DFT results

gallium aluminum arsenide (Ga3Al4As7) [I-4m2] was studied in r2SCAN (remark: without LO-TO splitting), where its top zone-centre optical mode equals 396 1/cm. ordered Si0.25Ge0.75 [R3m] (+3% biaxial strain in the (0001) plane, other dimensions held) was studied in r2SCAN (remark: without LO-TO splitting), where its top zone-centre optical mode equals 392 1/cm.